Simulation summary

atomic F adsorbed on Mo(110), with half a layer of O in threefold hollows (2×1) (coverage 0.89 per nm²) was studied in RPBE, where its shortest bond from adsorbate F to surface Mo equals 2.10 Å. one NO molecule on free-standing monolayer h-BN with a six-atom hole (one ring) whose 6 rim atoms each carry one H (dissociated and chemisorbed) was studied in RPBE-D3(0) on r2SCAN+rVV10 geometries (remark: bonds of the sheet break open; the molecule pulls one of the sheet's atoms from its place; one such state, which may not be the lowest), where its net spin magnetic moment μ<sub>s</sub> equals 1 μ_B. Sn<sub>Ge</sub> in cristobalite-like germanium(IV) selenide (I-42d, No. 122) was studied in r2SCAN+rVV10, where its nearest-neighbour Sn–Se distance, charge state -2 equals 2.69 Å and its magnitude of the Sn displacement from its lattice site for defect charge -2 equals 0.55 Å. Silver at the nitrogen position in cubic HfN (hafnium nitride) (Fm-3m) was studied in PBEsol on r2SCAN geometries (remark: not checked against measurements), where its E<sub>sol</sub>(Ag) vs. bulk Ag and N<sub>2</sub> equals 8.70 eV. Rh<sub>Hf</sub> in monoclinic ordered Hf<sub>0.5</sub>Zr<sub>0.5</sub>O<sub>2</sub> (Pc, No. 7) (ordered phase of the alloy, minimum-energy defect configuration at each q) was studied in HSE06 (remark: not checked against measurements), where its hydrostatic strain-induced shift in formation energy for charge state q = -1 at ΔV/V = -1.5%, with E<sub>F</sub> at the valence band maximum equals 20 meV, its hydrostatic strain-induced shift in formation energy for charge state q = -1 at ΔV/V = +1.5%, with E<sub>F</sub> at the valence band maximum equals -26 meV, its change in defect formation energy at -2% biaxial strain in the (001) plane for charge state -1, with the Fermi level at the VBM equals -48 meV, its change in defect formation energy at +2% biaxial strain in the (001) plane for charge state -1, with the Fermi level at the VBM equals -40 meV, its ΔE<sub>f</sub> (q = -1, E<sub>F</sub> = E<sub>VBM</sub>) at -1% strain under uniaxial stress along [100] equals -7 meV and its ΔE<sub>f</sub> (q = -1, E<sub>F</sub> = E<sub>VBM</sub>) at +1% strain under uniaxial stress along [100] equals -6 meV. Within LDA, Ruddlesden-Popper Sr3Ti2O7 with 1 Al for Ti and 1 Nb for Ti in 2 formula units (lowest arrangement found, stress-free, space group Amm2, the ideal Ruddlesden-Popper cell's axes a ≤ b) (remark: not checked against measurements; includes local shifts around the defects) is found to have a polar displacement parallel to a averaged over titanium sites of 0.000 Å, an average polar displacement of Ti along b of 0.000 Å, a mean Ti polar displacement ⟨u<sub>c</sub>⟩ of 0.045 Å and an ionic polarization P<sub>ion</sub> (nominal charges) of 1.2 μC cm⁻². Within r2SCAN-D4/SMD//B3LYP-D4 with 12 explicit outer waters, the aqueous equilibrium [Sn(OH)4(H2O)2] + C2H2O4 ⇌ [Sn(C2O4)(OH)2(H2O)2] + 2 H2O (ligand, in any protonation state: oxalate) (remark: not checked against measurements, and ωB97M-V/SMD's mean absolute error on binding constants is 1.8 log units) is found to have a logarithmic equilibrium constant log K at 25 °C of 6.0. Within ωB97X-D3(BJ), gaseous SiBr3 (name: tribromosilyl radical) is found to have a ZPE correction of 0.106 eV.